When Hf2CN (space group Cm, No. 8) is calculated with LDA (remark: doubtful: it includes the strain energy of another functional's geometry), the ΔE relative to the C2/m configuration is -8.405 meV per atom.